Simulation summary

[PET-MAD-S 1.6 (machine-learned potential)] ZnRh2Ta(100) slab in I4/mmm, 4.1 Å thick film: surface energy = 2.2 J/m2